Computed values

Formula; Case; Functional; Remark; Result
fcc Cu(111)/rocksalt TiC(001)/fcc Cu(111) heterostructure with a TiC thickness of 4 atomic planes; bottom-up layer order, 5:3:5 surface meshes in the common cell, largest strain 1.8%, in-plane misorientation of close-packed rows 14° between layers 1 and 2 and 14° between layers 2 and 3, crystal axes of the two leads aligned; LAK + Landauer transport; "the same calculation in r2SCAN missed its lab check on sharp joins of pure metals; an idealized interface"; "specific resistance 8.62 fΩ m²; average probability of electron reflection 90.6 %; Landauer conductance per unit cross-sectional area 0.1051 ×10¹⁵ S/m²"
Mo/Mo via interface, bcc (110) on both sides, with 28.5 O atoms/nm² at the interface; stack order bottom → top, close-packed rows ∥; PBEsol + Landauer transport; "the same calculation in r2SCAN missed its lab check on sharp joins of pure metals; an idealized interface; its magnetic state is unsure; a lower structure may exist"; "specific resistance 5.77 fΩ m²; average probability of electron reflection 87.3 %; Landauer conductance per unit cross-sectional area 0.1514 ×10¹⁵ S/m²"
asymmetric 51.7° grain boundary (6 -8 5)/(2 0 -1) (Σ25) in fcc Ir; -; PBEsol + Landauer transport; the same calculation in r2SCAN missed its lab check; "specific resistance 0.597 fΩ m²; mean probability of electron backscattering into the (6 8̄ 5) grain for incidence from that grain 53.2 %; mean probability of electron backscattering into the (2 0 1̄) grain for incidence from that grain 55.8 %; Landauer conductance per unit cross-sectional area 0.9130 ×10¹⁵ S/m²"
CSL Σ=3 asymmetric tilt boundary in fcc Ag, with (771) of one grain facing (113) of the other and a common [11̄0] tilt axis; -; r²SCAN + Landauer transport; this method missed its lab check; "specific resistance 0.0885 fΩ m²; mean probability of electron backscattering into the (771) grain for incidence from that grain 9.03 %; mean probability of electron backscattering into the (113) grain for incidence from that grain 5.55 %; Landauer conductance per unit cross-sectional area 0.8239 ×10¹⁵ S/m²"
L12 Al₃Sc(111)/L12 Al₃Sc(111) interface with 8.1 × 10¹⁴ F atoms/cm²; listed bottom first, close-packed rows parallel across the junction, the two leads twinned; r²SCAN + Landauer transport; "this method missed its lab check on sharp joins of pure metals; an idealized interface; a lower structure may exist"; "specific resistance 2.67 fΩ m²; average probability of electron reflection 59.0 %; Landauer conductance per unit cross-sectional area 0.2212 ×10¹⁵ S/m²"
the Σ3 (33-1)/(1 1 13)[1-10] asymmetric tilt grain boundary in fcc Cu; -; PBEsol + Landauer transport; the same calculation in r2SCAN missed its lab check; "specific resistance 0.114 fΩ m²; mean probability of electron backscattering into the (331̄) grain for incidence from that grain 13.1 %; mean probability of electron backscattering into the (1 1 13) grain for incidence from that grain 9.95 %; Landauer conductance per unit cross-sectional area 1.007 ×10¹⁵ S/m²"
Σ3 (112)[1-10] symmetric tilt grain boundary (coherent twin) in bcc Nb; -; r²SCAN + Landauer transport; this method missed its lab check; "specific resistance 0.351 fΩ m²; average probability of electron reflection 39.8 %; Landauer conductance per unit cross-sectional area 1.135 ×10¹⁵ S/m²"
the (31-43) twin boundary in hcp Hf; -; PBEsol + Landauer transport; "the same calculation in r2SCAN missed its lab check; may depend on the cell's size"; "specific resistance 3.07 fΩ m²; average probability of electron reflection 62.0 %; Landauer conductance per unit cross-sectional area 0.2023 ×10¹⁵ S/m²"
Mo(110)/NiAl(110) interface (bcc Mo, CsCl-type NiAl); bottom-to-top order, 6:4 surface-cell match, maximum strain 2.5%, 16° twist between close-packed rows of successive crystals; PBEsol + Landauer transport; "the same calculation in r2SCAN missed its lab check on sharp joins of pure metals; an idealized interface"; "specific resistance 1.61 fΩ m²; average probability that an electron coming from the lower Mo is reflected 65.7 %; averaged electron reflection probability from the overlying NiAl side 62.4 %; Landauer conductance per unit cross-sectional area 0.3987 ×10¹⁵ S/m²"
relaxed (1 2 1) fault (1/2[1 1̄ 1] APB → R ≈ [0.62 -0.62 0.62]) in the CsCl-type phase of OsAl; -; LAK + Landauer transport; "the same calculation in r2SCAN missed its lab check on pure metals' clean boundaries; it slid to another displacement vector as it relaxed"; "specific resistance 1.40 fΩ m²; average probability of electron reflection 65.4 %; Landauer conductance per unit cross-sectional area 0.4672 ×10¹⁵ S/m²"
Σ15 (5-12)[11-2] symmetric tilt grain boundary in CsCl-type RuAl; -; LAK + Landauer transport; the same calculation in r2SCAN missed its lab check on pure metals' clean boundaries; "specific resistance 0.994 fΩ m²; average probability of electron reflection 56.8 %; Landauer conductance per unit cross-sectional area 0.5720 ×10¹⁵ S/m²"
Σ3 (11-1)/(-1-15)[1-10] asymmetric tilt grain boundary in rock-salt TaC; -; PBEsol+SOC + Landauer transport; the same calculation in r2SCAN missed its lab check on pure metals' clean boundaries; "specific resistance 2.66 fΩ m²; mean probability of electron backscattering into the (111̄) grain for incidence from that grain 75.4 %; mean probability of electron backscattering into the (1̄1̄5) grain for incidence from that grain 72.5 %; Landauer conductance per unit cross-sectional area 0.2784 ×10¹⁵ S/m²"